* AgScSeS (P3m1, No. 156): r2SCAN elastic shear modulus 19 GPa, elastic modulus 52 GPa